DFT results

formula, space group, theory, result
C12H14N4O6Zn, No. 2, r²SCAN+rVV10 shifted to the HSE06 gap, long-wavelength refractive index 1.71; high-frequency relative permittivity 2.93; refractive index at a wavelength of 589 nm 1.75; birefringence in the long-wavelength limit 0.387; birefringence at 589 nm 0.429; Abbe number 28
ZnCa2Sb2, No. 14, r²SCAN+rVV10 shifted to the HSE06 gap, long-wavelength refractive index 3.39; high-frequency relative permittivity 11.5; refractive index at a wavelength of 589 nm 4.47; birefringence in the long-wavelength limit 0.089; birefringence at 589 nm 0.477; direct absorption edge (α = 1 μm⁻¹) 1.58 eV
K2PI5, No. 107, r²SCAN+rVV10 shifted to the HSE06 gap, long-wavelength refractive index 2.28; high-frequency relative permittivity 5.18; refractive index at a wavelength of 589 nm 2.62; birefringence in the long-wavelength limit 0.393; birefringence at 589 nm 0.673; direct absorption edge (α = 1 μm⁻¹) 2.56 eV
NiMg14SrO16, No. 47, r²SCAN+U shifted to the HSE06 gap, long-wavelength refractive index 1.73; high-frequency relative permittivity 3.00; refractive index at a wavelength of 589 nm 1.75; birefringence in the long-wavelength limit 0.022; birefringence at 589 nm 0.025; Abbe number 56